## α-cristobalite SiO2(101) with 4.9 single silanols per nm², band of the Si-O stretch of OH bonded to Si (mixed with the bend of OH bonded to Si; motion of the slab's own bonds; the lower in wavenumber of 2 such; 3 modes per cell) at the reacting site before the step O-H* + Hf(MeCp)2Me(OMe) → O-Hf(MeCp)2Me* + MeOH, 1.6 nm² cell
r²SCAN+rVV10 results
remark: such values missed their lab check in r2SCAN+rVV10
ω$_{harm}$ (intensity-weighted mean): 907 cm^-1